DFT results

1. bare Mo(110) vs. bare amorphous HfO2, initial uptake of Mo(CO)6 with no inhibitor, precursor pressure at the surface 10 Pa: transition-state theory on r²SCAN+rVV10 (no better than guessing on published processes) (remark: this method missed its lab check on sticking probabilities; first steps on ideal surfaces, not a film's selectivity; one patch of a glass that a learned potential made; the limits are for a further step that takes 1 s or no time; this approach missed its lab check on selectivity; uptake on Mo(110) may be too high) lower limit of log10 of the uptake rate on Mo(110) over that on bare HfO2 (150 °C) 0.0, lower limit of log10 of the uptake rate on Mo(110) over that on bare HfO2 (250 °C) 0.1, lower limit of log10 of the uptake rate on Mo(110) over that on bare HfO2 (350 °C) 0.3, upper limit of log10 of the uptake rate on Mo(110) over that on bare HfO2 (150 °C) 3.0, upper limit of log10 of the uptake rate on Mo(110) over that on bare HfO2 (250 °C) 3.4, upper limit of log10 of the uptake rate on Mo(110) over that on bare HfO2 (350 °C) 3.6